Simulation summary

When a (110) slab of RhCu8 [I4/mmm, No. 139] (21.5 Å slab) is calculated with r²SCAN, the calculated band-gap energy is 0.00 eV. When a neutral Cu interstitial in KBaVF6 [P3m1] (27-atom cell) is calculated with LDA, the total spin magnetic moment of the cell is 7 μB and the highest spin magnetic moment among all atomic sites is 1.754 μB. When a neutral Ta-on-Nb antisite defect (Ta_Nb) in Ti2Ta4Nb [P-1, No. 2] (35-atom supercell, referenced to the pure elements) is calculated with rev-vdW-DF2 (remark: doubtful: it includes the strain energy of another functional's geometry), the energy of formation is 0.08 eV. When the (110) surface of HfPtNiIn [F-43m] (11.3 Å film) is calculated with r²SCAN, the DOS within ~0.2 eV of E_F is 0.549 states/eV per atom. We ran LAK on a neutral Ga vacancy (V_Ga) (site 1 of 5) in Ga5AlP5As [P3m1, No. 156] (48-atom supercell, referenced to the pure elements) (remark: doubtful: it includes the strain energy of another functional's geometry) and found that its energy of formation is 4.79 eV. When LiAl3In2S4Se4 [P-4, No. 81] is calculated with GGA-PBEsol, the electron effective mass m* is 0.22 mₑ. When IrNiSi [F-43m, No. 216] is calculated with GGA-PBEsol (remark: without LO-TO splitting), the maximum zone-center phonon frequency (no LO-TO splitting) is 407 cm^-1. When a neutral Cu vacancy in Mg3Y3Cu2Ga [P31m] (27-atom cell) is calculated with HSE, the DOS within ~0.4 eV of E_F is 0.568 states/eV per atom. We ran WC on a (010) slab of BaMg2S3 [Immm, No. 71] (7.7 Å slab) and found that its calculated band-gap energy is 1.42 eV. We ran r²SCAN+D3(BJ)-ATM on a Sb dopant on a Ti site (Sb_Ti) in n = 2 Ruddlesden–Popper Sr3Ti2O7 (1 out of 8) and found that its ΔE_sub is 6.54 eV. When an In dopant on a Mg site (In_Mg) in Rb3MgH5 [I4/mcm, No. 140] (1 out of 4) is calculated with GGA-PBEsol, the ΔE_sub is 2.05 eV. When a (010) slab of Pt5Pd4 [Immm, No. 71] (8.3 Å slab) is calculated with GGA-PBEsol, the surface energy γ is 2.32 J m⁻². When a (100) slab of YRh2Zn2 [P4/mbm, No. 127] (14.4 Å slab) is calculated with HSE, the calculated band-gap energy is 0.00 eV. We ran r²SCAN+rVV10 on a neutral Sb-on-Se antisite defect (Sb_Se) (site 1 of 2) in Ge3Sb2Se2Te4 [Cm, No. 8] (cell size N_atoms = 33) and found that its average outward displacement of the defect's nearest neighbors is 0.026 Å and its maximum atomic displacement in the host lattice is 0.062 Å. We ran MACE-MPA-0 (machine-learned potential) on a (100) slab of Mo2BC [Cmcm, No. 63] (7.7 Å slab) and found that its surface energy γ is 2.98 J m⁻². When a Bi dopant on a Sn site (Bi_Sn) in K2CdSn [Cmcm, No. 63] (1 out of 8) is calculated with HSE, the total spin magnetic moment of the cell is 1 μB and the highest spin magnetic moment among all atomic sites is 0.029 μB. We ran EAM (force field) on CoPdNi2 [P-6m2, No. 187] and found that its average volume per atom is 12.1 Å³ per atom. When a (11-20) slab of BaCu2In [R-3m, No. 166] (6.7 Å slab) is calculated with HISS+SOC, the calculated band-gap energy is 0.00 eV. When a (010) slab of SrBiO2Br [P21/m, No. 11] (6.4 Å slab) is calculated with HSE (remark: doubtful: the cell's symmetry or starting geometry may have kept it from a lower structure), the EA is 1.61 eV. We ran HSE on In2NbVO8 [I-4, No. 82] (remark: doubtful: the cell and its end members may not have kept one structure) and found that its ΔE_mix vs. I41/a InVO4 and I41/a InNbO4 is -2.177 meV/atom. When a Mn dopant on an In site (Mn_In) (11-fold site) in Ni2In3 [P-3m1, No. 164] (1 out of 18) is calculated with HSE, the spin polarisation near the Fermi level is -0.46 %, the total spin magnetic moment of the cell is 4.554 μB and the highest spin magnetic moment among all atomic sites is 4.409 μB. We ran r²SCAN on a neutral Sn vacancy (site 2 of 2) in SnSi5 [P3m1] (36-atom cell) (remark: doubtful: a label or description may not fit the structure that was computed) and found that its DOS within ~0.4 eV of E_F is 0.149 states/eV per atom. When a sheet of SrBiSe2F [P4/nmm] (2 layers) is calculated with HISS, the EA is 4.73 eV. When neutral O at an interstitial site (O_i) in Rh9Co2Zn [P4/mmm, No. 123] (cell size N_atoms = 48) is calculated with GGA-PBEsol (remark: doubtful), the total spin magnetic moment of the cell is 24.09 μB. When a (001) slab of MgTi4O8 [F-43m, No. 216] (4.2 Å slab) is calculated with HISS (remark: doubtful), the calculated E_g (direct) is 0.557 eV. When Y2Fe2CSn2 [C2/m] is calculated with r²SCAN, the θ_D^el is 337.3 K. We ran PET-OMat-S (machine-learned potential) on Ag2CrGaF8 [Cmmm] and found that its bulk modulus K is 47 GPa. When neutral C at an interstitial site (C_i) in HfPd14Al [P4/mmm, No. 123] (cell size N_atoms = 32) is calculated with HSE12s, the DOS within ~0.4 eV of E_F is 0.502 states/eV per atom. When a (110) film of SrLa4Ag5 (about 8 Å thick, with Au for the outermost Ag) is calculated with HSE, the DOS within ~0.2 eV of E_F is 0.711 states/eV per atom. We ran r²SCAN on V5RuSi2 [P-4m2] and found that its cell length a is 4.644 Å and its length of lattice vector c is 4.706 Å. We ran WC on a (100) slab of VGa3 [I4/mmm, No. 139] (7.4 Å slab) and found that its E_vac − E_F is 4.54 eV. We ran HSE12s on Ag7AuAlGeSb [Cm] and found that its average volume per atom is 18.2 Å³ per atom.